DFT results

Formula	Case	Functional	Shortest bond from adsorbate Cl to surface Hf [Å]	Shortest hydrogen bond (O-H···Cl, from the surface's H to the acceptor) [Å]	Largest change in Cl-Cl bond length on adsorption [Å]
Cl₂ adsorbed on hydroxylated m-HfO₂(001), 7.6 bridging OH nm⁻²	molecularly adsorbed at 0.95 per nm²	r²SCAN+rVV10	2.80	2.30	0.085